First-principles data

Calculations on monoclinic As2Ge2O7 [C2/c, #15] with HSE06 yield a volume of 20.7 Å³ per atom.

With r2SCAN, we obtain for the tetragonal Ga2Hf (118) surface [I4_1/amd, #141] a surface energy of 1.42 J/m².

Calculations on monoclinic Pb8Sn7TaTe16 [Cm, #8] with r²SCAN+rVV10 yield a density of 7.45 g/cm³, an energy above competing phases of 87 meV/atom, a cohesive energy of 3.35 eV/atom and a states at Fermi level of 0.04 per eV per atom.

Calculations on ZrTiZnN [Cmcm] with r2SCAN yield a density of 6.32 g/cm³, an energy above competing phases of 169 meV/atom, a cohesive energy of 5.19 eV/atom and a states at Fermi level of 0.58 per eV per atom.

With r2SCAN, we obtain for Pd2Pt5Zn [I4/mmm] a net moment of 0.00 μB per atom.

With DD-r²SCANH with spin-orbit coupling, we obtain for IrAsSe [P213] an excess of the least direct gap over the band gap by DD-r2SCANH of 0.43 eV.

Calculations on 2H-LiNbS2 with r²SCANh yield a computed least direct gap of 2.07 eV, a computed band gap with spin-orbit coupling of 1.23 eV, a density of 4.33 g/cm³ and an energy above competing phases of -82 meV/atom.

Calculations on the (10-11) surface of Ba4ZrO6 [R-3c] with r2SCAN yield a surface energy of 0.81 J/m².

Calculations on BaMg2O3 [Cmc21] with r2SCAN yield a density of 4.29 g/cm³ and a cohesive energy of 5.14 eV/atom.

With r²SCAN+U+rVV10, we obtain for K3Mo2Cl9 [P63/m] a net moment of 0.00 μB per atom.

Calculations on BaRh2Ge4S6 [Pbca] with HSEsol yield an energy of formation of -0.95 eV per atom.

Calculations on tetragonal InLa2O2 [I4/mmm, #139] with r2SCAN yield a volume of 23.8 Å³ per atom.

Calculations on orthorhombic La2MoN3 [Immm, #71] with LDA yield a repulsion by spin fluctuations μₛ of 0.16.

Calculations on monoclinic MoZr5 [C2/m, #12] with r2SCAN yield a bulk modulus of 98 GPa.

With r2SCAN, we obtain for the orthorhombic CdN2Si (110) surface [Pna2_1, #33] a surface energy of 1.75 J/m².

With r2SCAN, we obtain for a neutral O monovacancy in monoclinic ordered Mg0.25Cd0.25Zn0.5O [Pm, #6] a change of the net moment by a vacancy of 0.00 μB.

Calculations on orthorhombic K2PtSe2 [Immm, #71] with r2SCAN yield an electronic permittivity by r2SCAN of 5.56.

Calculations on orthorhombic BaCaP2Zn [Cmc2_1, #36] with r²SCAN+rVV10 yield an energy of formation of -1.17 eV per atom.

With the study of adsorption in BEEF-vdW (on RPBE's structures), we obtain for the orthorhombic Mg3Zr5 (001) surface [Pmm2, #25] a spread of the adsorption energy of O over BEEF-vdW's ensemble of 0.37 eV.

Calculations on the (001) surface of HfTaSi [Fmmm] with r2SCAN yield a surface energy of 2.58 J/m².

Calculations on orthorhombic CuIn5Rh6 [Cmmm, #65] with r2SCAN yield a bulk modulus of 175 GPa.

With RPBE, we obtain for rhombohedral Pd3S8 [R-3, #148] (remark: on (10−11)) a double layer's capacitance in RPBE of 13.0 μF/cm² and a potential of zero charge in RPBE of 0.58 V.

With r2SCAN, we obtain for trigonal GaRh3Sc2 [P-3m1, #164] a spin polarisation of the current, negative for the minority spin of 0.00 %, a lowest plasma frequency of any direction of 2.00 eV, a highest plasma frequency of any direction of 2.06 eV, a resistivity times mean free path of 52.4 10⁻¹⁶ Ω m², a resistivity times mean free path, along the best axis of 52.2 10⁻¹⁶ Ω m² and a resistivity times mean free path, along the worst axis of 53.0 10⁻¹⁶ Ω m².

With r²SCANh, we obtain for monoclinic Cd15O8ReTe8 [C2, #5] a largest atomic moment of 0.76 μB and a magnetisation of 0.03 T.

With r²SCAN+U+rVV10, we obtain for the orthorhombic manganese selenate (100) surface [Pnma, #62] (remark: about 0.9 eV more on a face of like energy; a learned potential puts a cut that couldn't be used 0.15 J/m² lower) a semilocal electron affinity of 4.02 eV and a semilocal ionisation energy of 6.49 eV.

With r²SCAN+rVV10, we obtain for orthorhombic In2K3Te4 [Pnnm, #58] a shear modulus of 11 GPa and a Young's modulus of 27 GPa.

Calculations on Ag2CuPSe4 [I-42m] with r²SCAN+rVV10 yield a shear modulus of 15 GPa and a Young's modulus of 42 GPa.

Calculations on the rhombohedral Al4Co2Mn (0001) surface [R-3m, #166] with r2SCAN (remark: on (0001), C next to Al, H to Al and Co) yield a barrier to splitting gaseous CH4 in r2SCAN of 0.882 eV and a transition-state energy for splitting CH4 in r2SCAN of 0.88 eV.

With r2SCAN, we obtain for the (01-15) surface of Sr2Mg2Ga15 [R-3m] a surface energy of 0.53 J/m².

Calculations on the rhombohedral CrFe3O8Zn2 (01-12) surface [R-3m, #166] (on: cation, u: Cr 0) with r²SCAN+U with 0 eV on Cr yield an adsorption energy of CO on a metal or metalloid ion of -0.68 eV, an adsorption energy of H2O on a metal or metalloid ion of -1.33 eV and an adsorption energy of CO on a metal or metalloid ion less that of H2O of 0.65 eV.

Calculations on ferroelectric lithium tantalate [R3c, #161] with the study of doping limits (r²SCAN, against HSE06's band edges) yield a n-type doping limit below the conduction-band bottom of 0.33 eV and a p-type doping limit above the valence-band top of 2.09 eV.

Calculations on rhombohedral CSY2 [R-3m, #166] with r²SCAN+rVV10 yield a density of 4.87 g/cm³, an energy above competing phases of -46 meV/atom and a cohesive energy of 6.44 eV/atom.